Calculated properties

| formula | symmetry | case | theory | result |
|---|---|---|---|---|
| Ti4Mn6AlGe | I4mm | - | r2SCAN | formation energy -0.2 eV/atom |
| Mg2InRuO6 | R3 | - | LDA+U | twist of the spin spiral, by the generalised Bloch theorem 247 ° per nm |
| TlAgSe | Pnma | - | HSE06 with spin-orbit coupling | excess of the least direct gap over the band gap by HSE06 with spin-orbit coupling 0.10 eV; narrowing of HSE06's band gap by spin-orbit coupling 0.15 eV |
| Bi2FeMoO7 | Cc | - | r2SCAN+rVV10 | volume 13 Å³/atom |
| FeSc2TaS6 | R3 | - | r2SCAN+rVV10 | density 4.46 g/cm³; energy above competing phases 67 meV/atom; cohesive energy 5.54 eV/atom; states at Fermi level 0.17 per eV per atom |
| KYS2 | I4_1/amd | - | r2SCAN | bulk modulus 51 GPa |
| ThFe2GeC | P4mm | - | r2SCAN | magnetic moment 0.0 μB/atom |
| MgZnBeS3 | Cc | - | r2SCAN+rVV10 | density 2.92 g/cm³; energy above competing phases 42 meV/atom; cohesive energy 4.03 eV/atom |
| Mn2Rh2S5 | P-4m2 | - | r2SCAN+rVV10 | magnetic moment 0.0 μB/atom |
| TaMoO | P-1 | - | r2SCAN | volume 14 Å³/atom |
| KLaTc2O6 | R32 | - | r2SCAN | density 6.33 g/cm³; cohesive energy 5.73 eV/atom |
| Ru3Ge2 | P21/m | - | r2SCAN | volume 14 Å³/atom |
| Ba2PtSiO6 | P2_12_12_1 | - | r2SCAN | volume 15 Å³/atom |
| SrSn2As2 | R-3m | - | r2SCAN | density 5.63 g/cm³; cohesive energy 3.44 eV/atom; states at Fermi level 0.012 per eV per atom |
| (102)-oriented CdSnSb2 surface | I-42d | - | r2SCAN+rVV10 | surface energy 0.6 J/m2 |
| AgSbTe | P-3m1 | - | r2SCAN+rVV10 | magnetic moment 0.0 μB/atom |
| Cd3Fe5Ga4S16 | P1 | - | HSE06 | theoretical least direct gap 2.19 eV |
| YSc3Te6 | Pm | - | r2SCAN+rVV10 | volume 31 Å³/atom |
| K2O | Fddd | - | r2SCAN | magnetic moment 0.0 μB/atom |
| LiMgGe3N5 | P2_1 | spin-restricted | r2SCAN | volume 11 Å³/atom |
| WReO6 | Fm-3m | spin-restricted | r2SCAN+U | shear modulus 138 GPa; Young's modulus 351 GPa |
| NbMoO2 | Pm | - | r2SCAN | volume 13 Å³/atom |
| (114)-oriented InSn2Sb surface | I-42d | - | r2SCAN+rVV10 | surface energy 0.6 J/m2 |
| Mn2Au2O5 | C2/m | - | r2SCAN+U | formation energy -1.2 eV/atom |
| MoPO4 | Imma | - | r2SCAN+U | bulk modulus 103 GPa |
| Ti2RuO6 | P2_1/c | - | LAK | volume 11 Å³/atom |
| (20-25)-oriented Mn3Rh4Ge surface | R-3m | - | r2SCAN | surface energy 1.9 J/m2 |
| Al2WO5 | P-1 | - | r2SCAN | magnetic moment 0.0 μB/atom |
| BaMnSbSe4 | P2_1/c | - | r2SCAN | magnetic moment 0.0 μB/atom |
| Zn4InP5 | P-3m1 | - | r2SCAN+rVV10 | magnetic moment 0.0 μB/atom |
| (001)-oriented MnFeCo surface | Cmcm | - | r2SCAN | surface energy 2.2 J/m2 |
| Cd2PF | I41/amd | (100) surface | r2SCAN+rVV10 | work function 4.3 eV |